Simulation summary

Crystal & Symmetry & Case & Theory & Remark & Result \\
\hline
amorphous HfO2 with 6.7 OH/nm² & - & reaction Ru(tmm)(CO)3 → Ru(tmm)(CO)2* + CO (Ru(tmm)(CO)3 = tricarbonyl(trimethylenemethane)ruthenium) at a full inhibitor layer of bis(dimethylamino)dimethylsilane (bound by SiMe2(NMe2)2 + H* → SiC4H12N* + C2H7N; 1.7 per nm²), 1.19 nm² supercell, gas pressure 10 Pa & transition-state theory on ωB97M-V//r2SCAN+rVV10 & not checked against measurements; one patch of a glass that a learned potential made; with estimated vibrations & lg(r_net / s⁻¹) per site, competing pathways excluded, T = 150 °C -14.0; lg(r_net / s⁻¹) per site, competing pathways excluded, T = 250 °C -11.4; lg(r_net / s⁻¹) per site, competing pathways excluded, T = 350 °C -9.6 \\
ruthenium thermal ALD on the Ru(0001) surface by alternating Ru(DMBD)(CO)3 and N2H4 pulses & - & doses: 10 Pa for 2 s then 100 Pa for 10 s, with 5 s purges, dmbd: 2,3-dimethylbutadiene & a mean-field microkinetic model on RPBE//rev-vdW-DF2 (worse than guessing on published processes) & this model missed its lab check; the model has no sink for the precursor's carbon, so any that stays limits growth; no sign that the precursor is stable & top of the ALD temperature window over a 50 to 400 °C sweep 400 °C \\
LiIrAl2 & Fm-3m, #225 & - & r2SCAN & not checked against measurements & Li s-state weight in the summed PDOS at E_F 1 %; Li p-orbital share of the PDOS at E_F 2 %; Ir s-state weight in the summed PDOS at E_F 2 %; Ir p-orbital share of the PDOS at E_F 4 %; Ir d-state weight in the summed PDOS at E_F 32 %; Al s-state weight in the summed PDOS at E_F 3 % \\
substitutional Ru impurity at a lattice site 2.1 Å beneath the (111) surface of Cu & - & - & BEEF-vdW on rescaled rev-vdW-DF2 geometries & the same calculation in rev-vdW-DF2 missed its lab check on pure metals & substitution energy of Ru for Cu relative to bulk Ru and bulk Cu 1.07 eV; segregation energy ΔE_seg referenced to a like site 4.1 Å beneath the surface (negative values favour this site) 0.17 eV \\
gaseous InH(NMe2) & - & name: (dimethylamido)hydridoindium & binary-encounter-Bethe (BEB) theory on Hartree-Fock orbitals with an ωB97M-V threshold & not checked against measurements & peak electron-impact total ionization cross section (TICS) 12.5 Å²; electron energy at the peak of the ionisation cross section 74 eV \\
fluorinated MgO(111), with 13.1 bridging F per nm² & - & - & r2SCAN+rVV10 & a thin slab's edges, which may be those of its other face & valence band edge position vs. vacuum -8.13 eV; absolute CBM position (vacuum level at 0) -1.88 eV \\
process SBr2(g) + e⁻ → SBr(g) + Br⁺(g) + 2e⁻ & - & - & PBE0-D3(BJ)//ωB97X-D3(BJ) & not checked against measurements & thermodynamic energy threshold E_thr at 0 K 13.85 eV \\
a-InGaZnO4 model prepared by cooling at 270 K/ps & - & metal with a share of the trapped electrons at interstitial H (charge -1; with two electrons trapped on metals) & HSE06 on r2SCAN geometries & such values missed their lab check; a learned potential made the glass; most sites may ionize in a larger cell; some sites include a lasting rearrangement of the glass; most sites are probably less stable than at charge +1 & mean absolute ⁶⁷Zn quadrupolar coupling constant C_Q over 7 sites where that atom is Zn 21.6 MHz; smallest magnitude of C_Q = e²qQ/h for ⁶⁷Zn among 7 sites where the species is Zn 8.9 MHz; largest absolute ⁶⁷Zn quadrupole coupling constant C_Q among 7 sites occupied by Zn 30.3 MHz; site-to-site variation in the absolute ⁶⁷Zn quadrupole coupling constant C_Q (1σ, 7 zinc sites) 7.0 MHz \\
Zn_Ta in a-Ta2N & - & site average & RPBE on r2SCAN geometries & not checked against measurements; a learned potential made the glass; some hops end in hardly any well; only 1 site gave a value; sites were chosen for an easy hop of the host's atom & migration energy for exchange with a neighbouring Ta vacancy 0.38 eV; activation energy of the vacancy hop relative to that of Ta itself (difference in barriers minus vacancy binding) -0.73 eV \\
process CHClBrI(g) + e⁻ → CClBrI(g) + H⁺(g) + 2e⁻ & - & - & PBE0-D3(BJ)//ωB97X-D3(BJ) & - & thermodynamic energy threshold E_thr at 0 K 17.37 eV \\
sapphire (Al2O3) & - & Ba_{Al}, defect charge -1, Ba in a relaxed off-site position, scattering by free carriers excluded, 1e20 defects per cm³, mean over crystal directions & PBEsol (partly with r2SCAN force constants) + T-matrix and Boltzmann transport & the same calculation in r2SCAN missed its lab check on dopants that give free carriers & phonon thermal conductivity at room temperature with the defect's mass mismatch but unchanged force constants 27.3 W/m-K \\
In-Ga-Zn oxide (amorphous, 2:3:1 metal atomic ratio) & - & O atom (bonded to 1 In and 2 Ga at 1.88 to 2.17 Å), defect-free quenched configuration #2 & LAK on r2SCAN geometries & such values missed their lab check; a learned potential made the glass & ¹⁷O quadrupolar coupling constant C_Q 4.56 MHz \\
polar o-phase of HfO2 (Pca2_1) with Sn substituting 6.25% of the cations and 1.56% of the O sites left vacant without charge compensation & - & zero external stress, one Hf30Sn2O63 SQS supercell, one domain, index 1 for the long axis and 3 for the polar axis, pointing along P relative to fluorite & PBEsol & not checked against measurements & C11 355 GPa; C22 370 GPa; C33 368 GPa; C23 120 GPa; C13 102 GPa; C12 133 GPa \\
pre-reactive complex for gas-phase ligand exchange between AlH(CH3)2 and SiH2Cl2 to form Al(CH3)2Cl and SiH3Cl & - & singlet spin state & ωB97M-V//ωB97X-D3(BJ) & not checked against measurements & relative enthalpy ΔH at 298 K (isolated reactants taken as zero) -30.6 kJ/mol \\
amorphous SiO2 with an OH coverage of 4.1 nm⁻² & - & etch step (*O)SiF3 + HCl(g) → *OH + SiClF3(g) (HCl breaking the last Si-O back bond; once the site has reacted with 2 HF), one Si at the site coordinated before the step to F at 1.56, 1.57 and 1.57 Å and O at 1.60 Å, 1.45 nm² simulation cell & r2SCAN+rVV10 & one patch of a glass that a learned potential made; one site of one small amorphous model; the surface is metastable, as it has a lower form & r(O–H) for the newly formed bond, product 0.97 Å \\
beta-Si3N4 & - & Mg_{Si}, -1 charge state, S = 1/2, symmetry close to Cs & PBEsol on HSE06 geometries & - & total spin population on the Mg atoms 0.00 electrons; total spin population on the N atoms 0.98 electrons; total spin population on the Si atoms 0.02 electrons \\